Computed values

Formula  Symmetry  Functional  Remark  E_mix (ref. SnSb and YSb, both Fm3̄m) [meV atom⁻¹]
tetragonal YSnSb₂  No. 123  LDA  doubtful: the cell and its end members may not have kept one structure  121.5